Li₃Mn₂HfSe₆ (space group C2/m, monoclinic) / r²SCAN / nearest neighbours (Hf–Se): 2.66 Å / nearest neighbours (Mn–Se): 2.66 Å / nearest neighbours (Li–Se): 2.75 Å
VMo₈ (space group I4/mmm, tetragonal) / r²SCAN / electrons per atom (filled shells, V 3d): 3.8 / band centre from the Fermi level (filled shells, V 3d): -1.94 eV / electrons per atom (filled shells, Mo 4d): 5.2 / band centre from the Fermi level (filled shells, Mo 4d): -2.85 eV
Cu2FeSnS4 (space group P-42m) / r²SCAN / sizes of spin moments (with spin-orbit coupling, Fe): 3.21 μB
Pd₂Ga₂Al (space group P-3m1, trigonal) / r²SCAN / calculated band gap: 0.00 eV
NaTlF2 (space group P4/nmm) / HSE / calculated band gap: 3.95 eV
Er₂Mn₂O₇ pyrochlore / r2SCAN+U shifted to the HSE06 gap / direct absorption at 589 nm: 0.00 per μm / efficiency of an ideal solar cell 0.5 μm thick by direct absorption: 7.6 %
K₂CrS₃ (space group C2/c, monoclinic) / r2SCAN+rVV10 / energy above hull: 61 meV/atom / cohesive energy: 3.64 eV/atom / density: 2.52 g/cm³
Zr₂TiFe₄As₄ (space group Pm, monoclinic) / r²SCAN / plasma frequency: 1.12 eV / rms Fermi velocity: 1.47 ×10⁵ m/s / resistivity times mean free path: 62.9 ×10⁻¹⁶ Ω m² / lowest plasma frequency: 0.83 eV / highest plasma frequency: 1.36 eV / resistivity times mean free path along best axis: 44.8 ×10⁻¹⁶ Ω m²